Computed values

BaCaNi3Ge2 (Pmma) by DFT (r2SCAN) → number of 4p electrons per germanium atom in filled states 3.6, DOS-weighted average of E − EF over occupied Ge 4p states -2.88 eV